Simulation summary

When decohesion between adjacent (111) planes in tungsten disilicide (I4/mmm) (C11b structure, cleaved between layers 0.37 Å apart, both surfaces Si-terminated) is calculated with r²SCAN, the dangling-bond density of the as-cut surface is 43.4 per nm² and the P-wave modulus perpendicular to the plane is 511 GPa. We ran r²SCAN on decohesion between adjacent (11-20) planes in scandium (P6_3/mmc) (split where the atomic layer spacing is 1.67 Å) (remark: a lower, probably false magnetic state was set aside) and found that its dangling-bond density of the as-cut surface is 40.1 per nm² and its P-wave modulus perpendicular to the plane is 99 GPa. When cleavage on the (10-10) plane of Mg (P63/mmc) (cut between atomic planes 1.83 Å apart) is calculated with r²SCAN, the dangling-bond density of the as-cut surface is 36.8 per nm² and the P-wave modulus perpendicular to the plane is 71 GPa. When decohesion between adjacent (10-10) planes in silica (P3_121) (α-quartz-type, split at a 0.61 Å interlayer spacing, exposing Si on one half and O on the other) is calculated with r²SCAN, the dangling-bond density of the as-cut surface is 7.5 per nm² and the P-wave modulus perpendicular to the plane is 85 GPa. When decohesion between adjacent (111) planes in zirconium nitride (Fm-3m) (cleavage between adjacent N and Zr planes spaced 1.32 Å apart) is calculated with r²SCAN, the dangling-bond density of the as-cut surface is 32.9 per nm² and the P-wave modulus perpendicular to the plane is 431 GPa. We ran r²SCAN on decohesion between adjacent (11-20) planes in molybdenum monocarbide (P-6m2) (WC structure, interlayer spacing of 1.46 Å at the cut, mixed Mo/C termination on both faces) and found that its dangling-bond density of the as-cut surface is 28.1 per nm² and its P-wave modulus perpendicular to the plane is 651 GPa.